Calculated properties

RPBE//rev-vdW-DF2 predicts that Ru(CO)5* dissociation into Ru(CO)4* and CO* on H-precovered Ru(0001) (10.1 H/nm²) (lateral cell area: 1.59 nm²) (remark: the search may have missed a lower arrangement of the layer) has a transition-state level on the energy profile, with the gas-phase reactant as zero of -1.63 eV and a transition-state energy relative to that on the clean surface, both referenced to the gas phase of 0.61 eV. RPBE//rev-vdW-DF2 predicts that CH3CH2OH* → CH3CH2O* + H* on Mo(110) precovered with 10.7 F/nm² (lateral cell area: 1.12 nm²) (remark: the layer has a lower arrangement that the search missed; the barrier may be too high, as the path starts above the reactants' lowest state; any barrier to entering the layer is left out) has a transition-state level on the energy profile, with the gas-phase reactant as zero of 0.50 eV.